DFT results

[r2SCAN] Zr3CoIr (C2/m): orbital-resolved DOS at E_F for Zr 4d (eV⁻¹ per Zr atom) = 0.92, orbital-resolved DOS at E_F for Co 3d (eV⁻¹ per Co atom) = 0.63, orbital-resolved DOS at E_F for Ir 5d (eV⁻¹ per Ir atom) = 0.27
[r2SCAN] La2MgPt3Si4 (P-4m2): avg. Im ε_inter for λ from 800 to 2500 nm = 22
[r2SCAN+rVV10] La4IrNSe2 (P2/m): occupation n_5d per La atom = 1.8, La 5d-band center vs. E_F (occupied states) = -2.94 eV, occupation n_4f per La atom = 0.2, La 4f-band center vs. E_F (occupied states) = -2.56 eV, occupation n_5d per Ir atom = 8.0, Ir 5d-band center vs. E_F (occupied states) = -2.92 eV
[r2SCAN] Sn2YBa3O9 (P-3m1): bulk modulus K = 138 GPa
[r2SCAN+rVV10] TcRb2Br5F (I4mm): average electron effective mass = 14.00 mₑ
[HSE06] KSeH (P2_1/m): computed E_g = 3.80 eV
[r2SCAN] SmCuAl (P-62m): R at λ = 450 nm = 52 %, R at λ = 550 nm = 54 %, R at λ = 633 nm = 54 %, R at λ = 650 nm = 53 %
[r2SCAN+U] cobalt(II) arsenate (Co3(AsO4)2) (P2_1/c): occupation n_3d per Co atom = 7.2, band center ε_3d − E_VBM of occupied Co states = -2.63 eV, occupation n_4s per As atom = 0.5, band center ε_4s − E_VBM of occupied As states = -9.59 eV, occupation n_4p per As atom = 1.2, band center ε_4p − E_VBM of occupied As states = -5.77 eV
[r2SCAN] CoMgP (P4/nmm): normalized volume derivative of the magnetic moment, (V/M)(dM/dV) = 2.58, incompressibility K = 116 GPa
[r2SCAN+rVV10] ferroelastic lead(II) phosphate: occupation n_2p per O atom = 5.0, band center ε_2p − E_VBM of occupied O states = -2.90 eV
[r2SCAN+rVV10] SrTlTeBr (R3m): E_form = -1.50 eV atom⁻¹
[HSE06] Sc6SbO12 (R-3): computed single-spin-channel band gap = 5.83 eV